With GFN1-xTB (tight binding), we obtain for Be4ZnTe5 [I-4m2] (remark: without LO-TO splitting) a top zone-centre optical mode of 633 cm^-1.

With PET-OMAD-S (machine-learned potential), we obtain for NbSiC₂ [P6₃mc] (remark: without LO-TO splitting) a top zone-centre optical mode of 719 cm^-1.

Calculations on Nb₃MoN₂ [P3m1] with PET-MAD-S 1.6 (machine-learned potential) (remark: without LO-TO splitting) yield a top zone-centre optical mode of 513 cm^-1.

With PET-MAD-S 1.6 (machine-learned potential), we obtain for CaK₂I₄ [C2/m] (remark: without LO-TO splitting) a top zone-centre optical mode of 180 cm^-1.

Calculations on K₂PdHg₂Cl₈ [C2/m] with GGA-PBEsol (remark: without LO-TO splitting) yield a top zone-centre optical mode of 343 cm^-1.

Calculations on CsYbO₂ [R3̄m] with MACE-MPA-0 (machine-learned potential) (remark: doubtful: it relaxed to a cell whose proportions differ from the given one's by over 8%; without LO-TO splitting) yield a top zone-centre optical mode of 341 cm^-1.

With PET-OMat-S (machine-learned potential), we obtain for AlB6Sb7 [R3] (remark: without LO-TO splitting) a top zone-centre optical mode of 572 cm^-1.

Calculations on FePb₂TaO₆ [I4/m] with MACE-MPA-0 (machine-learned potential) (remark: not the ground state; without LO-TO splitting) yield a top zone-centre optical mode of 759 cm^-1.

With Stillinger-Weber (force field), we obtain for Cd₃Hg₃S₂Te₄ [P3m1] (remark: without LO-TO splitting) a top zone-centre optical mode of 339 cm^-1.

Calculations on TaTi₂Si₂C₅ [P3m1] with GGA-PBEsol (remark: without LO-TO splitting) yield a top zone-centre optical mode of 773 cm^-1.

With LDA, we obtain for ScMnFe₂C [P4/mmm] (remark: doubtful; without LO-TO splitting) a top zone-centre optical mode of 701 cm^-1.

Calculations on RbLiZnTe₂ [I4̄m2] with LDA (remark: without LO-TO splitting) yield a top zone-centre optical mode of 368 cm^-1.

With MACE-MPA-0+D3(BJ) (machine-learned potential), we obtain for a nanosheet of CdBr₂ (uniaxial ΔL/L_0 = +2% along the in-plane direction orthogonal to a shortest lattice vector) (remark: without LO-TO splitting) a top zone-centre optical mode of 173 cm^-1.

Calculations on C₅₄H₅₈Sn₂ [P1̄] with rVV10 (remark: without LO-TO splitting) yield a top zone-centre optical mode of 3144 cm^-1.

With SevenNet-l3i5 (machine-learned potential), we obtain for VFe₅Al₄ [P4/mmm] (remark: without LO-TO splitting) a top zone-centre optical mode of 359 cm^-1.

With PET-OMat-S (machine-learned potential), we obtain for Y₃B [R3̄m] (remark: without LO-TO splitting) a top zone-centre optical mode of 396 cm^-1.